{"formula": "Cl-substituted H:Si(100)-(2×1) (6.8 Cl/nm² replacing H, originally one H per dimer atom)", "case": "recoil ejection of Cl from the surface, PKA: outermost Cl with 1 Cl–Si bond to the surface, direction: outward normal, cell: 1.18 nm², temperature: 0 K", "xc": "r2SCAN", "remark": "Bader's method divides the host's own bonds unreliably", "average Bader charge on the bonded Si neighbours prior to recoil [e]": 0.67}